Calculated properties

We ran ωB97M-V//ωB97X-D3(BJ) on gaseous AlCl3(NHMe2) (name: trichloro(dimethylamine)aluminium) and found that its cation ΔE_relax (neutral geometry → loosely bound fragments) is -1.03 eV.
We ran ωB97M-V//ωB97X-D3(BJ) on gaseous CoCp(CO)(N2) (name: carbonyl(cyclopentadienyl)(dinitrogen)cobalt) (remark: a ground state's spin is unsure) and found that its energy of the relaxed cation relative to the cation at the neutral geometry is -0.35 eV.